Computed values

According to r2SCAN+rVV10, CaMgBr4 (space group C2/m) has an exfoliation energy of 10.7 meV/Å², an exfoliation energy of 50 meV/atom, a layer ionisation energy of 7.82 eV, a layer electron affinity of 2.53 eV and a layer thickness between outermost nuclei of 3.12 Å.